1. S2O3F4 (No. 1): r2SCAN+D3 total magnetic moment per atom 0.0 μB/atom
2. Li2PbI4 (I4/mmm): r2SCAN+rVV10 total magnetic moment per atom 0.0 μB/atom